DFT results

Formula, Theory, Remark, Result
MgS (100) [Fm-3m] deposited on BaO (100) [Fm-3m], r²SCAN+rVV10, -, work of separation 0.460 J/m²; shortest film–substrate distance 1.93 Å; interfacial dipole shift 0.966 eV
Ta3Al2C (100) [P4132] deposited on KCl (100) [Fm-3m], r²SCAN+rVV10, this method failed a lab check: work of separation, work of separation 0.649 J/m²